Simulation summary

Os₃AlSi₂(10-10) (space group P-3m1, trigonal) / r²SCAN / electron work function: 4.8 eV